At the DFT-r2SCAN level, the Ga2AlNP2 (100) surface [Imm2, orthorhombic] (7.2 Å film) (remark: doubtful: it includes the strain energy of another functional's geometry) shows a surface energy of 1.0 J/m2.

At the WC level, the ordered TiSi0.5Ge0.5 (100) surface [C2/m, monoclinic] (6.6 Å film) (remark: doubtful: it includes the strain energy of another functional's geometry) shows a surface energy of 1.2 J/m2.

At the MACE-MPA-0 (machine-learned potential) level, the (10-10) surface plane of tungsten nitride (WN) [P63mc, hexagonal] (5.0 Å film) shows a surface energy of 1.6 J/m2.

At the DFT-PBE level, the (110) surface plane of Ti-Mg compound TiMg [Pm-3m, cubic] (9.4 Å film) (remark: doubtful: it includes the strain energy of another functional's geometry) shows a surface energy of 1.1 J/m2.